First-principles data

trigonal KNaHfF<sub>6</sub> [P312, no. 149] by r2SCAN (remark: without LO-TO splitting) -> top zone-centre optical mode 583 1/cm
tetragonal BaRhCoSb<sub>2</sub> [I-4m2, no. 119] by r2SCAN -> V/N 24.1 A^3/atom
tetragonal YIn<sub>2</sub>Ga<sub>2</sub> [I4/mmm, no. 139] by N12 -> V/N 23.1 A^3/atom
AlIn3N4 [P-43m] by PBEsol -> isotropic average of the lattice thermal conductivity tensor at 300 K 70.53 W/(m·K), average κ<sub>L</sub> at 300 K (isotopically pure) 71.47 W/(m·K)